Calculated properties

HSE06 on r2SCAN geometries run on InGaZnO4 quenched into the amorphous state at 270 K ps⁻¹, In atom (neighbours O at 2.02, 2.09, 2.13, 2.24, 2.30 and 2.46 Å; nearest metal Ga at 2.98 Å; 3.12 Å from the defect) at interstitial H (charge 0; as H on metal; nearest metals Zn at 1.8 Å, Ga at 2.0 Å, Zn at 2.7 Å, In at 3.1 Å and Ga at 3.1 Å) (remark: a learned potential made the glass; the structure isn't a minimum in HSE06; this form is never the stable one in HSE06) finished: s-like net spin within the atom's PAW radius = -0.001 electrons, spin-up minus spin-down p occupancy of the atom's PAW sphere = -0.001 electrons, d contribution to the atomic spin moment inside the PAW sphere = 0.000 electrons